First-principles data

Mg3GeSe4 (space group I-42m) by PBEsol => calculated energy band gap 1.11 eV
Mg2LiAg (space group Fm-3m) by BEEF-vdW => calculated energy band gap 0.00 eV
HfVI6 (space group C2/m), biaxial ε∥ = +0.75%, (0001) plane by HSEsol => calculated energy band gap 2.36 eV
TaNb2MoP4 (space group P3m1), at the lattice parameters of TaW2MoP4 by LDA (VWN) => calculated energy band gap 0.00 eV
MoAu3Zn2 (space group P4/mmm) by HSE06 => calculated energy band gap 0.00 eV
SiSe2 (space group Ibam), pressure: 2 GPa by GW (G₀W₀@HSE06) => calculated energy band gap 3.05 eV; vs lab value: SiSe2 (phase not stated) at ambient pressure: band gap = 2.4 eV
LaTi2Si2C (space group P4/mmm) by PBEsol => calculated energy band gap 0.00 eV
CaBiO2I (space group I4mm) by HSE06 => calculated energy band gap 2.79 eV
MgScCu4 (space group F-43m), at the lattice parameters of MgYCu4 by r2SCAN => calculated energy band gap 0.00 eV
Hf2VTiN4 (space group Pmm2) by r2SCAN => calculated energy band gap 0.00 eV
Au2Al2SeS3 (space group P1) by HSE06 => calculated energy band gap 1.34 eV
Li3PSe3S (space group Cm) by HSE06 => calculated energy band gap 3.11 eV
Mg2YSi2 (space group I4/mmm) by LDA (VWN) => calculated energy band gap 0.00 eV
Sn3SbO4F3 (space group R3) by PBEsol => calculated energy band gap 2.21 eV
MgTiIrAl (space group F-43m), +2.4% biaxial strain in the (001) plane, other dimensions held by r²SCAN0 => calculated energy band gap 2.27 eV
Fr2Na3Cl5 (space group C2/m) by DD-r²SCANH => calculated energy band gap 7.80 eV